Simulation summary

r²SCAN+rVV10 predicts that a free-standing (011) film of 8 cation layers cut from polar orthorhombic (Pca21) ZrO2 (polar axis c, with 1 × (O replaced by 2 F) on each face per 38 Å² cell, faces named by its polarization as cut) (remark: not checked against measurements; the film left that phase as it relaxed, and what it became depends on the search; rough, as the bare film leaves this phase) has an oxygen-to-fluorine substitution energy of the bare film per O replaced by 2 F (reactant HF, byproduct H2O, negative if favorable) of -2.262 eV.